r2SCAN-L run on Ag7Ga2 in P-3m1, +1% uniaxial strain along [0001] finished: DOS near EF (about ±0.2 eV) = 0.281 states/eV per atom, E(ε) − E(0) = 0.763 meV/atom, tension-positive uniaxial stress = 0.884 GPa
r2SCAN-L run on Rh finished: DOS near EF (about ±0.2 eV) = 1.395 states/eV per atom, Fermi velocity averaged over the Fermi surface = 5.792 10⁵ m/s
MS2 run on SrPtGa₂Sn in I4mm, No. 107, under 10 GPa pressure finished: DOS near EF (about ±0.2 eV) = 0.354 states/eV per atom
rev-vdW-DF2 run on Hf2VS6 in R-3, at 1 GPa (remark: doubtful) finished: DOS near EF (about ±0.2 eV) = 0.491 states/eV per atom
HSE06 run on CePtSi in I4₁md, No. 109, under 3 GPa pressure finished: DOS near EF (about ±0.2 eV) = 0.771 states/eV per atom
LDA run on HfTi₄C₄P in I4/mmm, No. 139 finished: DOS near EF (about ±0.2 eV) = 0.254 states/eV per atom
OFR2 run on Ba₂YZrO₆ in C2/m, No. 12 (remark: doubtful: the average over energy may be far from the value at the Fermi level itself, and can even change the other way) finished: DOS near EF (about ±0.2 eV) = 1.032 states/eV per atom
r2SCAN run on Cu₇Pd₂ in P3̄1m, No. 162 finished: DOS near EF (about ±0.2 eV) = 0.337 states/eV per atom